DFT results

According to DFT (PBEsol), InCu₂Sn₄ intermetallic (space group #166) (remark: without LO-TO splitting) has a top optical phonon of 153 cm⁻¹.